HSE gives substitutional phosphorus on the selenium site in Cu3AsSe4 in P-43m (25% P) an electronic density of states near the Fermi level (within about 0.4 eV) of 0.355 states/eV per atom. GGA-PBEsol gives Si substituting for Sn (next to 1 Ge and 3 Sn) in SnGe2 in Cm (1 in 12) (remark: doubtful: the average over energy may be far from the value at the Fermi level itself, and can even change the other way) an electronic density of states near the Fermi level (within about 0.4 eV) of 0.117 states/eV per atom. LDA gives substitutional chlorine on the sulfur site (site 3 of 6) in TiSn3S6Te2 in P3m1 (1 in 24) (remark: doubtful) an electronic density of states near the Fermi level (within about 0.4 eV) of 0.376 states/eV per atom. HISS gives Al4Nb3C6 in R-3m an electronic density of states near the Fermi level (within about 0.4 eV) of 0.167 states/eV per atom. HSEsol predicts that Hf2InTe4 in P2/m has an electronic density of states near the Fermi level (within about 0.4 eV) of 0.346 states/eV per atom. HSE predicts that a neutral Sn-on-La antisite (next to 1 P, 2 Sn and 3 Te) in La4SnPTe2 in P2/m (32-atom cell) has an electronic density of states near the Fermi level (within about 0.4 eV) of 0.254 states/eV per atom. HSE predicts that LiMgRh2Zn2 in P1 has an electronic density of states near the Fermi level (within about 0.4 eV) of 0.275 states/eV per atom. HSE predicts that a neutral copper vacancy (9-fold site) in TiCu2Al3 in Pm (24-atom cell) has an electronic density of states near the Fermi level (within about 0.4 eV) of 0.342 states/eV per atom. GGA-PBEsol gives Zr substituting for Ti (site 2 of 2) in Ti8GaC4 in I4/m (12.5% Zr) an electronic density of states near the Fermi level (within about 0.4 eV) of 0.603 states/eV per atom. AM05 gives Ir substituting for Pt in NiAs-type PtSn in P63/mmc (1 in 16) (remark: doubtful) an electronic density of states near the Fermi level (within about 0.4 eV) of 0.346 states/eV per atom. GGA-PBEsol predicts that substitutional lead on the arsenic site (4-fold site) in Ca2Cu4GeAs3 in C222 (1 in 9) has an electronic density of states near the Fermi level (within about 0.4 eV) of 0.264 states/eV per atom. r²SCAN predicts that Zr4GaC in P4/mcc has an electronic density of states near the Fermi level (within about 0.4 eV) of 0.839 states/eV per atom. r²SCAN predicts that substitutional boron on the nitrogen site (site 1 of 2) in hexagonal Cr2N (16.7% B) has an electronic density of states near the Fermi level (within about 0.4 eV) of 1.053 states/eV per atom. rSCAN predicts that a neutral zirconium-on-scandium antisite (site 3 of 4) in Sc9ZrAl2 in P4/mmm (24-atom cell) has an electronic density of states near the Fermi level (within about 0.4 eV) of 1.219 states/eV per atom. rMS-RPBEl predicts that the neutral boron interstitial in Ag7Al in P-1 (24-atom cell) has an electronic density of states near the Fermi level (within about 0.4 eV) of 0.257 states/eV per atom. MS-B86bl gives Pt3Au in Pmmm an electronic density of states near the Fermi level (within about 0.4 eV) of 1.236 states/eV per atom.